DFT results

Si(111), with one OH on each top Si atom, O atom (in ClMoO2; bonded to Mo; accepting an H bond from O; one of 2 alike) of the adsorbed product of the step O-H* + MoO2Cl2 → O-MoO2Cl* + HCl, coverage 0.87 per nm²; r2SCAN+rVV10 (remark: an idealized termination; the product may have lower forms); r(O-Mo) 1.69 Å; acceptor···H separation in the H bond accepted from O–H 1.90 Å; perpendicular height above the outermost heavy atom of the adsorbate-free substrate 1.8 Å
adsorbate-free Rh(111), O atom (in MoO2; bonded to Mo) of the adsorbed product of the step MoO2Cl* → MoO2* + Cl* (earlier: MoO2Cl2 dissociates at its bond to Cl), 1.01 nm⁻² coverage; r2SCAN+rVV10 (remark: the product may have lower forms); r(O-Mo) 1.70 Å; perpendicular height above the outermost heavy atom of the adsorbate-free substrate 3.4 Å
adsorbate-free Ir(111), O atom (in ClMoO2; bonded to Mo, and to Ir of the surface; one of 2 alike) of the adsorbed product of the step MoO2Cl2 → MoO2Cl* + Cl*, 0.98 nm⁻² coverage; r2SCAN+rVV10 (remark: the product may have lower forms); r(O-Mo) 1.77 Å; O–Ir bond length to the surface 2.10 Å; perpendicular height above the outermost heavy atom of the adsorbate-free substrate 2.2 Å
(10-10)-oriented AlN whose outermost Al atoms each carry one OH and whose outermost N atoms each carry one H, O atom (in ClMoO2; bonded to Mo; one of 2 alike) of the adsorbed product of the step O-H* + MoO2Cl2 → O-MoO2Cl* + HCl, 1.08 nm⁻² coverage; r2SCAN+rVV10 (remark: the surface is metastable, as it has a lower form; the product may have lower forms); r(O-Mo) 1.69 Å; perpendicular height above the outermost heavy atom of the adsorbate-free substrate 2.5 Å
Ge(100)-(2×1), with one H on each dimer atom, O atom (in ClMoO2; bonded to Mo; one of 2 alike) of the adsorbed product of the step Ge-H* + MoO2Cl2 → Ge-MoO2Cl* + HCl, coverage 0.78 per nm²; r2SCAN+rVV10 (remark: the product may have lower forms); r(O-Mo) 1.69 Å; perpendicular height above the outermost heavy atom of the adsorbate-free substrate 1.7 Å